DFT results

Calculations on the aqueous cleavage of the Si-Si bond of Si(OH)3-SiH(SiH3)2 (a cluster model of silicon) by HF2⁻ (3 further explicit waters, etchant at 1 mol/L, associative path) with PBE0-D3(BJ)/SMD//B3LYP-D4 (remark: this method missed its lab check) yield a Gibbs free energy barrier at 25 °C (largest rise from the reactants or any preceding minimum) of 50.5 kJ/mol and a base-10 logarithm of the per-bond Eyring rate in s⁻¹ at 25 °C and an etchant concentration of 1 mol L⁻¹ of 4.0.

Calculations on antipolar orthorhombic (Pbca) ZrO2 with Sr on 3.12% of the cation sites and Nb on 6.25% of the cation sites (stress-free, one quasi-random Zr29Nb2SrO64 cell) with r2SCAN+rVV10 (remark: not checked against measurements) yield a smallest pseudocubic lattice constant of 5.037 Å, an intermediate-length cell edge in the pseudocubic setting of 5.092 Å and a length of the longest pseudocubic cell edge of 5.264 Å.

With HSE06 on r2SCAN geometries, we obtain for an O atom (bonded to 2 Ga and 1 Zn; 3.31 Å from the defect) at an O vacancy holding one H (charge +1; as H on metal; the missing O was bonded to 2 Ga and 1 Zn; nearest metals Ga at 1.5 Å, Ga at 2.1 Å, Zn at 2.3 Å, Ga at 3.3 Å and Ga at 3.4 Å) in amorphous gallium zinc oxide with an atomic Ga:Zn ratio of 1:1 (remark: such values missed their lab check; a learned potential made the glass) an electric quadrupole coupling constant C_Q of the O-17 nucleus of 5.16 MHz.

Calculations on the complex formed by scandium at the magnesium position and boron at the magnesium position in periclase (magnesium oxide) (charge +1, Cs symmetry, local vibrational mode: the 2nd highest of 3) with r²SCAN (remark: its lab check passed, but had no case like this) yield a vibrational frequency in the harmonic approximation of 775 cm⁻¹ and a harmonic wavenumber ν̃ after ¹¹B → ¹⁰B isotope substitution of the defect boron atom of 797 cm⁻¹.

Calculations on the etch step (*NH)Si(CH3)3 + H2O(g) → *NH2 + Si(CH3)3(OH)(g) (H2O breaking the last Si-N back bond) on hydroxylated α-cristobalite SiO2(101) (4.9 OH/nm², single silanols) (1.63 nm² surface cell) with HSE06-D3(BJ)//r2SCAN+rVV10 yield a calculated energy gap Eg of the thin slab with its surface states prior to the reaction of 6.23 eV, a vacuum-referenced highest occupied eigenvalue of the slab prior to the step of -7.44 eV, an E_LUMO − E_vac of the slab before reaction of -1.21 eV, a calculated transition-state bandgap of the thin slab with surface states of 5.71 eV, a calculated Eg (thin slab with surface states, after the step, any gaseous product desorbed) of 6.14 eV and an E_HOMO of the reacted slab (E_vac = 0, any gas product removed) of -7.35 eV.

Calculations on an erbium substitutional in cubic diamond (carbon) (charge state +1) with r2SCAN + T-matrix (remark: not checked against measurements; rough, as its electronic state depends on the k-points; its structure depends on the supercell's size) yield a first (lowest) phonon-scattering resonance frequency, from phase shifts, whether sharp or broad of 2.7 THz.

Calculations on an O atom (bonded to 1 In and 2 Ga; to 2 In and 2 Ga without the defect; 2.82 Å from the defect) at an O vacancy (charge 0; the missing O was bonded to 2 Ga and 2 Zn; nearest metals Ga at 1.3 Å, Zn at 1.8 Å, Zn at 2.0 Å, Ga at 2.4 Å and Ga at 3.2 Å) in amorphous 1:2:1 indium-gallium-zinc oxide with r²SCAN (remark: not checked against measurements; a learned potential made the glass; includes a lasting rearrangement of the glass; with the core hole its sign may differ) yield an initial-state O 1s core-level binding energy shift relative to the O average in the defect-free film of 0.25 eV and an initial-state ΔBE(O 1s) vs. the same atom without the defect of 0.17 eV.

With HSE06 on r2SCAN+rVV10 geometries, we obtain for antipolar orthorhombic (Pbca) Hf0.25Zr0.75O2 with Ga on 12.5% of the cation sites and compensating vacancies on 3.12% of the O sites (stress-free, one quasi-random Zr21Hf7Ga4O62 cell) (remark: not checked against measurements; the polar phase is strongly distorted) an energy relative to the polar o-phase (Pca2_1) of 31.5 meV per formula unit.

With HISS + one-dimensional multiphonon theory with HSE06 coupling, we obtain for the complex formed by an indium substitutional and an indium substitutional in germanium-I (total magnetization (μB): 1 for q = -1, 0 for q = -2) (remark: the pair isn't bound at some charges; such values missed their lab check badly, and real capture can be far faster) a direct non-radiative multiphonon capture cross-section for electrons at 300 K, defect initially in charge state -1 of 3.9e-17 cm².

Calculations on an O atom (of a hydroxyl; neighbours Ga at 1.85 Å (which has 4 O), In at 2.12 Å (6 O); H at 1.019 Å; 1.02 Å from the defect) at interstitial H (charge +1; as a hydroxyl; nearest metals Ga at 2.4 Å, Ga at 2.5 Å, In at 2.5 Å, Ga at 2.7 Å and Ga at 3.3 Å) in amorphous In-Ga oxide (In:Ga = 1:5) with LAK on r2SCAN geometries (remark: such values missed their lab check; a learned potential made the glass) yield an electric quadrupole coupling constant C_Q of the O-17 nucleus of 6.10 MHz and a quadrupolar asymmetry of 0.37.

Calculations on K on Al's site in wurtzite AlN [P63mc] (net spin 0 μB at charge 0 and 1 μB at charge -1) with DD-r2SCAN (remark: the spin is unsure; may be a broken-symmetry spin state; from an extrapolated curve; such barriers missed their lab check, and real ones can be far lower) yield a classical hole capture barrier at charge -1 from the configuration coordinate diagram of 0.56 eV.

With r2SCAN+rVV10, we obtain for an unsupported 5-cation-layer Hf0.5Zr0.5O2 (101) slab cleaved from the tetragonal P42/nmc phase (5 H2O adsorbed on each side of the slab per 45 Å² cell, Hf and Zr on alternating planes, indexed to a 3.6 × 3.6 × 5.2 Å bulk cell) (remark: not checked against measurements; it may have no barrier to the lower form; only metastable) a relative energy (references: bulk monoclinic P21/c and free H2O, 0 K) of -63.1 meV per cation and an excess energy over the most stable geometry identified for the same slab of 15 meV per cation.